Simulation summary

Within r2SCAN+rVV10, lanthanum monosulfide (LaS) in P6<sub>3</sub>/mmc is found to have a Re ε<sub>r</sub> at 633 nm wavelength of -3.5 and an imaginary part of the dielectric constant at a wavelength of 633 nm of 8.8.
Within r2SCAN, Sc<sub>12</sub>Co<sub>6</sub>Ag in Im-3 is found to have an average Bader volume per Sc atom of 13.9 Å^3, an average Bader volume per Co atom of 23.8 Å^3 and an average Bader volume per Ag atom of 37.6 Å^3.
Within r2SCAN, NaLiGa<sub>2</sub>Si<sub>4</sub>O<sub>12</sub> in C2 is found to have a number of electrons in occupied 4s states per Ga atom of 0.5, an occupied Ga 4s band centre relative to the VBM of -6.14 eV, a number of electrons in occupied 4p states per Ga atom of 0.8, an occupied Ga 4p band centre relative to the VBM of -3.97 eV, a number of electrons in occupied 3p states per Si atom of 0.9 and an occupied Si 3p band centre relative to the VBM of -4.37 eV.
Within r2SCAN, Mg<sub>3</sub>NbPd<sub>4</sub> in P4/mmm is found to have a spectral width of the indefinite-permittivity range of 0.00 eV and an average interband ε₂ between 800 and 2500 nm of 43.
Ti<sub>2</sub>PdPt<sub>2</sub> in P4/mbm was studied in r2SCAN, where its enthalpy of formation equals -0.8 eV per atom.
Y<sub>2</sub>Ru<sub>5</sub>Ga<sub>9</sub> in I4/mmm was studied in r2SCAN, where its average interband ε₂ between 800 and 2500 nm equals 19.
Y4Ag3In2 in C2/m was studied in r2SCAN, where its reflectivity for light of wavelength 450 nm equals 49 %, its reflectivity for light of wavelength 550 nm equals 52 %, its reflectivity for light of wavelength 633 nm equals 54 % and its reflectivity for light of wavelength 650 nm equals 54 %.
KBaMnBr<sub>5</sub> in C2/c was studied in r2SCAN+U+rVV10, where its magnetisation μ<sub>0M</sub> equals 0.19 T.